* Li₂PbPaCl₈ (space group P1̄, no. 2): r2SCAN+rVV10 cell volume per atom 27.4 Å³/atom